Simulation summary

crystal & space group & theory & remark & result \\
\hline
cubic SrS (100)/rhombohedral InF$_{3}$ (11$\bar{2}$0) heterointerface & - & r2SCAN+rVV10 with HSE06 band edges & - & valence offset (film less substrate) 5.28 eV; conduction offset (film less substrate) 2.25 eV \\
β-Ga$_{2}$O$_{3}$/β-Al$_{0.75}$In$_{0.25}$GaO$_{3}$ heterostructure on a (001) β-Al$_{0.75}$In$_{0.25}$GaO$_{3}$ substrate & - & a dielectric-dependent hybrid with spin–orbit coupling & - & electron barrier from the first layer into the second 0.428 eV; calculated first layer's gap 5.04 eV; calculated second layer's gap 5.50 eV \\
F-43m AlP(110) on Pnma NaMgF3(001) & - & r2SCAN+rVV10 with HSE06 band edges & - & valence offset (film less substrate) 5.84 eV; conduction offset (film less substrate) -1.50 eV \\
face-centered cubic Al (111)/hexagonal Al$_{5}$C$_{3}$N (0001) junction & - & r2SCAN+rVV10 & - & shortest distance across 2.11 Å; interface dipole 0.735 eV \\
B2 NdCd (110) on a trigonal Si$_{3}$N$_{4}$ (10$\bar{1}$0) substrate & - & r2SCAN+rVV10 with HSE06 band edges & this method failed a lab check: a barrier's change between two metals on one substrate; 4f levels left out & electron barrier 4.01 eV; hole barrier 2.14 eV \\
Pnma IrSi(010) on P63/m Ba4Ta2O9(0001) & - & r2SCAN+rVV10 with HSE06 band edges & this method failed a lab check: a barrier's change between two metals on one substrate & electron barrier 4.76 eV; hole barrier 0.838 eV \\
Th$_{2}$Al & I4/mcm & r2SCAN meta-GGA & - & volume 28.2 Å³/atom \\
cubic SiC$_{2}$N$_{4}$ (110)/tetragonal SnO$_{2}$ (110) heterointerface & - & r2SCAN+rVV10 with HSE06 band edges & - & valence offset (film less substrate) 1.66 eV; conduction offset (film less substrate) 4.37 eV \\